DFT results

According to PBEsol, Ga$_4$HfSc (space group F$\bar{4}$3m) has a VRH Poisson's ratio of 0.225, a polycrystalline longitudinal elastic wave velocity v$_l$ of 5.013 km/s, a transverse acoustic velocity v$_T$ in polycrystalline form of 2.986 km/s and a θ$_D$^el of 386.0 K. According to PBEsol, MoLi$_2$O$_4$ (space group Fd$\bar{3}$m) has a VRH Poisson's ratio of 0.273, a polycrystalline longitudinal elastic wave velocity v$_l$ of 5.617 km/s, a transverse acoustic velocity v$_T$ in polycrystalline form of 3.139 km/s and a θ$_D$^el of 474.0 K. At the r2SCAN level, Mo7Ru (space group Im-3m) (on the lattice of V7Ru) shows a VRH Poisson's ratio of 0.343, a polycrystalline longitudinal elastic wave velocity v$_l$ of 7.831 km/s, a transverse acoustic velocity v$_T$ in polycrystalline form of 3.826 km/s and a θ$_D$^el of 541.1 K. At the B1WC level, AlIrTiCa (space group F$\bar{4}$3m) shows a VRH Poisson's ratio of 0.321, a polycrystalline longitudinal elastic wave velocity v$_l$ of 5.241 km/s, a transverse acoustic velocity v$_T$ in polycrystalline form of 2.690 km/s and a θ$_D$^el of 353.4 K. According to PBEsol, Ir$_3$Ru (space group Pm$\bar{3}$m) (on the lattice of FeIr3) has a VRH Poisson's ratio of 0.247, a polycrystalline longitudinal elastic wave velocity v$_l$ of 6.463 km/s, a transverse acoustic velocity v$_T$ in polycrystalline form of 3.748 km/s and a θ$_D$^el of 524.3 K. According to LDA, IrNbSi (space group F$\bar{4}$3m) (on the lattice of NbIrGe) has a VRH Poisson's ratio of 0.309, a polycrystalline longitudinal elastic wave velocity v$_l$ of 5.577 km/s, a transverse acoustic velocity v$_T$ in polycrystalline form of 2.931 km/s and a θ$_D$^el of 377.9 K. At the r2SCAN level, Ni$_3$CuS$_4$ (space group P$\bar{4}$3m) shows a VRH Poisson's ratio of 0.303, a polycrystalline longitudinal elastic wave velocity v$_l$ of 4.264 km/s, a transverse acoustic velocity v$_T$ in polycrystalline form of 2.268 km/s and a θ$_D$^el of 298.1 K. According to HSE06, BaSrScRuO6 (space group F-43m) (remark: not the ground state) has a VRH Poisson's ratio of 0.252, a polycrystalline longitudinal elastic wave velocity v$_l$ of 7.077 km/s, a transverse acoustic velocity v$_T$ in polycrystalline form of 4.076 km/s and a θ$_D$^el of 573.2 K.